DFT results

DFT-r2SCAN run on am-In₂O₃, In atom (bonded to 5 O; 3.92 Å from the defect) at an O vacancy (charge +2; the missing O was bonded to 4 In; nearest metals In at 2.2 Å, In at 2.6 Å, In at 2.7 Å, In at 2.8 Å and In at 3.6 Å) (remark: not checked against measurements; a learned potential made the glass; includes a lasting rearrangement of the glass; without the cell's charged background, about 0.2 eV higher per unit of positive charge; with the core hole its sign may differ) finished: initial-state In 1s binding-energy shift (relative to its element's mean in the defect-free film) = -0.01 eV, initial-state In 1s binding-energy shift (relative to the same atom without the defect) = 0.20 eV
r2SCAN+rVV10 run on Ga adatom on free-standing O-doped 1H-WS₂ monolayer (one upper-face S replaced by O), adatom site after deposition from below (remark: this method missed its lab check) finished: height above the sheet's mid-plane = -3.47 Å
optB88-vdW//rev-vdW-DF2 run on SiI₂CH₃(ads) → SiICH₃(ads) + I(ads) on Si-terminated Mo₅Si₃(110) (remark: the same calculation in rev-vdW-DF2 missed its lab check) finished: activation barrier from the adsorbed reactant = 0.18 eV
HSE06-D3(BJ)//r2SCAN+rVV10 run on NH₂/NH-terminated β-Si₃N₄(0001) (6.0 and 6.0 nm⁻², respectively), reaction N-H* + SiMe(OMe)3 → N-SiMe(OMe)2* + MeOH (first ligand exchange), simulation cell of area 1.50 nm² (remark: not checked against measurements) finished: adsorption energy before reaction (negative if bound) = -0.71 eV, reaction energy (from the separated reactants to the separated products) = -0.19 eV, reaction energy (from the separated reactants to the adsorbed products, before desorption) = -0.29 eV, desorption energy of the gaseous product = 0.10 eV